Relaxed structures from a DFT study of these cases:
- the reaction La(HCOO)2* + Cl* + HCOOH(g) → La(HCOO)3* + HCl(g) at a top La atom (originally bonded to 8 Cl) on LaCl3(10-10)
- the reaction La(HCOO)3* → La vacancy + La(HCOO)3(g) at a top La atom (originally bonded to 8 Cl) on LaCl3(10-10)
- the reaction La* + 3 Cl* → La vacancy + LaCl3(g) at a top La atom (originally bonded to 8 Cl) on LaCl3(10-10)
- the reaction La* + 3 Cl* + 3 HCOOH(g) → La vacancy + La(HCOO)3(g) + 3 HCl(g) at a top La atom (originally bonded to 8 Cl) on LaCl3(10-10)
- the etch reaction LaCl3(s) + 3 HCOOH(g) → La(HCOO)3(g) + 3 HCl(g) of bulk LaCl3 (P63/m)
- a top La atom (originally bonded to 8 Cl) carrying 2 HCOO (the surface has 2 Cl fewer) on LaCl3(10-10)
- a top La atom (originally bonded to 8 Cl) carrying 3 HCOO (the surface has 3 Cl fewer) on LaCl3(10-10)

They can include metastable forms and reference structures, such as a clean host or a free molecule. Learned potentials proposed many of the starting structures, and made any amorphous part.

A slab (C3Cl69H3La24O6), relaxed in r2SCAN+rVV10 with the first 24 atoms held:
105
Lattice="14.9225 0 0 7.4612 13.1115 0 0 0 32.5" pbc="T T F"
Cl 4.605 1.092 6.001
Cl 12.065 1.092 6
Cl 4.604 5.463 6
Cl 12.065 5.463 6
Cl 12.065 9.834 6
Cl 19.526 9.833 6.001
Cl 1.692 1.092 7.381
Cl 9.152 1.092 7.381
Cl 9.153 5.463 7.381
Cl 16.614 5.463 7.381
Cl 9.153 9.833 7.381
Cl 16.614 9.833 7.381
La 3.735 3.277 7.649
La 11.196 3.277 7.649
La 11.196 7.648 7.649
La 18.657 7.647 7.649
La 11.196 12.018 7.649
La 18.657 12.018 7.649
Cl 6.613 3.278 7.957
Cl 14.074 3.277 7.956
Cl 6.613 7.648 7.957
Cl 14.074 7.648 7.956
Cl 14.074 12.018 7.957
Cl 21.535 12.018 7.956
Cl 4.501 1.093 9.486
Cl 11.955 1.093 9.48
Cl 4.501 5.457 9.484
Cl 11.955 5.468 9.481
Cl 11.958 9.839 9.486
Cl 19.418 9.825 9.484
La 7.435 1.095 9.776
La 14.883 1.096 9.768
La 7.436 5.455 9.775
La 14.886 5.465 9.768
La 7.424 9.829 9.762
La 14.891 9.837 9.768
Cl 1.93 3.277 9.971
Cl 9.405 3.277 9.971
Cl 9.397 7.647 9.975
Cl 16.857 7.646 9.971
Cl 9.388 12.021 9.971
Cl 16.863 12.02 9.974
Cl 6.309 3.271 11.396
Cl 13.721 3.288 11.372
Cl 6.293 7.623 11.38
Cl 13.744 7.661 11.379
Cl 13.767 12.032 11.389
Cl 21.173 12.013 11.363
Cl 1.118 1.097 12.47
Cl 8.662 1.111 12.497
Cl 8.655 5.445 12.496
Cl 16.06 5.449 12.467
Cl 8.601 9.845 12.462
Cl 16.094 9.825 12.468
Cl 12.949 1.11 13.842
Cl 20.427 9.783 13.829
Cl 5.534 1.093 13.894
Cl 5.53 5.424 13.88
Cl 12.951 5.51 13.858
Cl 12.997 9.871 13.881
La 7.509 3.265 14.128
La 14.872 3.294 14.093
La 7.483 7.631 14.081
La 14.946 7.659 14.081
La 7.403 12.006 14.057
La 14.982 12.025 14.095
Cl 17.866 7.589 14.323
Cl 10.394 7.739 14.35
Cl 17.905 11.96 14.32
Cl 10.37 12.05 14.342
Cl 2.909 3.253 14.351
Cl 10.374 3.294 14.586
Cl 0.766 1.075 15.886
Cl 15.715 5.448 15.883
Cl 8.3 5.499 15.935
Cl 8.231 9.889 15.9
Cl 15.803 9.857 15.925
Cl 8.318 1.025 15.951
O 20.678 11.955 16.088
La 11.267 0.946 16.223
La 3.687 1.101 16.175
La 3.688 5.429 16.174
La 11.2 5.614 16.226
La 18.697 9.764 16.161
La 11.153 9.909 16.176
Cl 5.752 3.258 16.497
Cl 13.122 3.336 16.501
Cl 5.759 7.599 16.459
Cl 13.234 7.737 16.48
Cl 13.189 12.036 16.49
C 21.084 12.397 17.236
O 18.033 11.966 17.426
H 7.038 11.914 17.69
O 13.046 0.21 17.824
Cl 2.807 3.245 17.836
Cl 17.717 7.534 17.789
Cl 10.289 7.847 17.86
Cl 10.241 12.073 17.85
O 10.513 2.141 18.129
O 10.561 4.37 18.092
O 19.192 10.428 18.496
C 18.532 11.485 18.504
C 10.419 3.264 18.673
H 18.361 12.024 19.445
H 10.191 3.292 19.748

A slab (C3Cl69H3La24O6), relaxed in r2SCAN+rVV10 with the first 24 atoms held:
105
Lattice="14.9225 0 0 7.4612 13.1115 0 0 0 32.5" pbc="T T F"
Cl 4.605 1.092 6.001
Cl 12.065 1.092 6
Cl 4.604 5.463 6
Cl 12.065 5.463 6
Cl 12.065 9.834 6
Cl 19.526 9.833 6.001
Cl 1.692 1.092 7.381
Cl 9.152 1.092 7.381
Cl 9.153 5.463 7.381
Cl 16.614 5.463 7.381
Cl 9.153 9.833 7.381
Cl 16.614 9.833 7.381
La 3.735 3.277 7.649
La 11.196 3.277 7.649
La 11.196 7.648 7.649
La 18.657 7.647 7.649
La 11.196 12.018 7.649
La 18.657 12.018 7.649
Cl 6.613 3.278 7.957
Cl 14.074 3.277 7.956
Cl 6.613 7.648 7.957
Cl 14.074 7.648 7.956
Cl 14.074 12.018 7.957
Cl 21.535 12.018 7.956
Cl 4.501 1.094 9.486
Cl 11.956 1.09 9.485
Cl 4.497 5.459 9.486
Cl 11.955 5.468 9.478
Cl 11.962 9.836 9.487
Cl 19.418 9.828 9.479
La 7.436 1.092 9.772
La 14.884 1.094 9.761
La 7.428 5.464 9.769
La 14.885 5.468 9.772
La 7.43 9.826 9.762
La 14.889 9.832 9.78
Cl 1.927 3.28 9.971
Cl 9.401 3.28 9.974
Cl 9.398 7.648 9.967
Cl 16.853 7.647 9.98
Cl 9.395 12.019 9.966
Cl 16.86 12.014 9.972
Cl 6.307 3.272 11.388
Cl 13.715 3.3 11.369
Cl 6.282 7.645 11.38
Cl 13.73 7.643 11.404
Cl 13.763 12.03 11.389
Cl 21.203 11.993 11.357
Cl 1.149 1.092 12.45
Cl 8.67 1.086 12.492
Cl 16.038 5.449 12.485
Cl 8.625 5.494 12.471
Cl 8.625 9.831 12.466
Cl 16.088 9.829 12.495
Cl 12.958 1.064 13.712
Cl 5.549 1.105 13.881
Cl 5.523 5.441 13.879
Cl 20.419 9.804 13.855
Cl 12.98 9.872 13.87
Cl 12.977 5.464 14.044
La 14.876 3.248 14.066
La 7.525 3.29 14.089
La 7.482 7.648 14.09
La 14.901 7.644 14.119
La 7.45 12.004 14.06
La 14.961 12.028 14.101
Cl 2.922 3.254 14.34
Cl 10.421 3.424 14.343
Cl 10.399 12.059 14.328
Cl 17.838 7.569 14.357
Cl 10.386 7.687 14.422
Cl 17.845 11.995 14.509
Cl 0.797 1.08 15.88
Cl 8.355 1.144 15.931
Cl 15.729 5.393 15.909
Cl 15.763 9.824 15.927
Cl 8.252 9.888 15.88
La 11.285 1.243 16.041
Cl 8.251 5.454 15.957
O 13.275 2.972 16.137
La 3.701 1.101 16.164
La 3.703 5.404 16.181
La 18.651 9.704 16.203
La 11.161 9.917 16.18
Cl 5.739 3.254 16.488
La 11.113 5.636 16.46
Cl 5.76 7.603 16.481
Cl 13.196 7.785 16.52
Cl 20.597 12.035 16.454
Cl 13.231 12.065 16.485
C 13.61 3.62 17.202
O 10.653 3.137 17.385
O 13.024 4.627 17.615
H 14.475 3.238 17.765
Cl 10.289 12.094 17.848
Cl 2.795 3.234 17.853
Cl 17.747 7.49 17.854
Cl 10.241 7.956 17.93
O 18.041 11.053 18.015
O 10.692 0.17 18.098
C 10.197 3.637 18.475
C 18.016 12.152 18.623
O 10.168 4.86 18.66
H 9.829 2.94 19.242
H 17.858 12.115 19.712

A slab (C3Cl69H3La24O6), relaxed in r2SCAN+rVV10 with the first 24 atoms held:
105
Lattice="14.9225 0 0 7.4612 13.1115 0 0 0 32.5" pbc="T T F"
Cl 4.605 1.092 6.001
Cl 12.065 1.092 6
Cl 4.604 5.463 6
Cl 12.065 5.463 6
Cl 12.065 9.834 6
Cl 19.526 9.833 6.001
Cl 1.692 1.092 7.381
Cl 9.152 1.092 7.381
Cl 9.153 5.463 7.381
Cl 16.614 5.463 7.381
Cl 9.153 9.833 7.381
Cl 16.614 9.833 7.381
La 3.735 3.277 7.649
La 11.196 3.277 7.649
La 11.196 7.648 7.649
La 18.657 7.647 7.649
La 11.196 12.018 7.649
La 18.657 12.018 7.649
Cl 6.613 3.278 7.957
Cl 14.074 3.277 7.956
Cl 6.613 7.648 7.957
Cl 14.074 7.648 7.956
Cl 14.074 12.018 7.957
Cl 21.535 12.018 7.956
Cl 4.499 1.093 9.485
Cl 11.957 1.09 9.484
Cl 4.497 5.461 9.485
Cl 11.959 5.466 9.482
Cl 11.961 9.836 9.487
Cl 19.418 9.829 9.481
La 7.432 1.094 9.77
La 14.886 1.089 9.763
La 7.427 5.465 9.77
La 14.888 5.466 9.771
La 7.428 9.828 9.767
La 14.889 9.834 9.774
Cl 1.93 3.276 9.971
Cl 9.399 3.282 9.971
Cl 9.398 7.648 9.969
Cl 16.855 7.647 9.974
Cl 9.396 12.018 9.967
Cl 16.86 12.017 9.972
Cl 6.295 3.279 11.385
Cl 13.727 3.282 11.372
Cl 6.285 7.648 11.385
Cl 13.742 7.65 11.396
Cl 13.764 12.029 11.39
Cl 21.207 11.999 11.37
Cl 1.161 1.084 12.461
Cl 8.65 1.105 12.476
Cl 16.061 5.449 12.478
Cl 8.631 5.482 12.474
Cl 8.631 9.831 12.468
Cl 16.091 9.826 12.479
Cl 12.978 1.061 13.78
Cl 5.549 1.101 13.889
Cl 5.524 5.452 13.879
Cl 12.984 5.475 13.921
Cl 20.452 9.816 13.895
Cl 13.003 9.874 13.881
La 14.892 3.241 14.071
La 7.509 3.292 14.085
La 7.481 7.648 14.099
La 14.948 7.661 14.099
La 7.479 11.999 14.073
La 14.988 12.035 14.094
Cl 2.931 3.253 14.35
Cl 10.437 3.333 14.325
Cl 17.888 11.986 14.331
Cl 17.85 7.619 14.375
Cl 10.415 7.691 14.362
Cl 10.413 12.036 14.355
Cl 0.807 1.103 15.902
Cl 8.355 1.145 15.931
Cl 15.712 5.391 15.888
Cl 8.297 5.452 15.93
Cl 8.299 9.844 15.905
Cl 15.785 9.878 15.952
La 11.251 1.126 16.096
O 13.224 3.093 16.112
La 3.711 1.098 16.181
La 3.699 5.435 16.183
La 11.196 5.524 16.22
La 11.185 9.864 16.189
La 18.648 9.813 16.266
Cl 5.748 3.266 16.483
Cl 5.748 7.62 16.482
Cl 13.233 7.742 16.465
Cl 20.694 12.039 16.469
Cl 13.233 12.053 16.479
C 13.572 3.659 17.216
O 10.523 3.423 17.422
O 17.884 12.29 17.397
O 12.996 4.657 17.676
H 14.417 3.223 17.77
Cl 17.708 7.491 17.823
Cl 10.306 12.043 17.848
Cl 2.811 3.244 17.854
Cl 10.305 7.7 17.863
O 11.492 1.749 18.485
C 10.912 2.856 18.494
C 18.17 11.742 18.509
O 18.542 10.551 18.583
H 18.087 12.339 19.427
H 10.722 3.357 19.454

A slab (C3Cl69H3La24O6), relaxed in r2SCAN+rVV10 with the first 24 atoms held:
105
Lattice="14.9225 0 0 7.4612 13.1115 0 0 0 32.5" pbc="T T F"
Cl 4.605 1.092 6.001
Cl 12.065 1.092 6
Cl 4.604 5.463 6
Cl 12.065 5.463 6
Cl 12.065 9.834 6
Cl 19.526 9.833 6.001
Cl 1.692 1.092 7.381
Cl 9.152 1.092 7.381
Cl 9.153 5.463 7.381
Cl 16.614 5.463 7.381
Cl 9.153 9.833 7.381
Cl 16.614 9.833 7.381
La 3.735 3.277 7.649
La 11.196 3.277 7.649
La 11.196 7.648 7.649
La 18.657 7.647 7.649
La 11.196 12.018 7.649
La 18.657 12.018 7.649
Cl 6.613 3.278 7.957
Cl 14.074 3.277 7.956
Cl 6.613 7.648 7.957
Cl 14.074 7.648 7.956
Cl 14.074 12.018 7.957
Cl 21.535 12.018 7.956
Cl 4.504 1.087 9.487
Cl 11.955 1.096 9.484
Cl 4.499 5.458 9.49
Cl 11.955 5.47 9.479
Cl 11.961 9.836 9.484
Cl 19.417 9.829 9.477
La 7.438 1.085 9.775
La 14.883 1.09 9.758
La 7.424 5.467 9.778
La 14.892 5.471 9.755
La 7.422 9.829 9.777
La 14.895 9.836 9.775
Cl 1.936 3.274 9.962
Cl 9.397 3.28 9.98
Cl 9.39 7.653 9.979
Cl 16.863 7.653 9.969
Cl 9.388 12.013 9.972
Cl 16.867 12.013 9.97
Cl 13.746 3.307 11.344
Cl 6.309 3.252 11.391
Cl 6.259 7.659 11.404
Cl 13.75 7.657 11.377
Cl 13.772 12.014 11.392
Cl 21.169 12.003 11.371
Cl 1.151 1.086 12.443
Cl 16.094 5.463 12.445
Cl 8.679 1.044 12.503
Cl 8.601 5.493 12.48
Cl 16.113 9.828 12.496
Cl 8.558 9.852 12.496
Cl 12.95 1.157 13.702
Cl 5.556 1.061 13.883
Cl 5.536 5.413 13.878
Cl 12.974 5.482 13.872
Cl 12.967 9.845 13.872
La 14.943 3.298 14.033
Cl 20.403 9.834 14.034
La 7.521 3.259 14.086
La 14.924 7.632 14.086
La 7.442 7.652 14.123
La 14.97 11.988 14.121
La 7.386 12.068 14.081
Cl 2.959 3.234 14.315
Cl 10.42 3.369 14.29
Cl 10.372 12.033 14.341
Cl 17.859 7.548 14.384
Cl 10.353 7.691 14.369
Cl 17.865 11.911 14.631
Cl 0.818 1.113 15.866
Cl 8.353 1.088 15.932
Cl 8.309 5.414 15.95
Cl 15.741 5.415 15.873
Cl 15.681 9.748 15.933
Cl 8.224 9.926 15.911
La 11.28 1.186 16.044
O 20.71 12.44 16.108
La 3.708 1.062 16.163
La 3.71 5.346 16.183
La 11.136 9.865 16.175
La 11.17 5.52 16.253
La 18.565 9.569 16.384
Cl 5.765 3.217 16.479
Cl 13.247 3.292 16.462
Cl 5.753 7.481 16.529
Cl 13.175 7.657 16.474
Cl 13.211 12.02 16.498
C 20.957 11.782 17.182
O 10.437 3.092 17.393
O 20.369 10.744 17.514
Cl 2.827 3.187 17.847
Cl 10.214 7.819 17.817
H 21.751 12.17 17.839
Cl 10.262 12.053 17.851
O 10.946 0.005 18.045
Cl 17.716 7.347 17.953
O 17.643 11.021 18.056
C 10.689 3.639 18.514
O 11.097 4.814 18.602
C 17.844 12.126 18.594
H 10.538 3.05 19.43
H 17.506 12.259 19.632
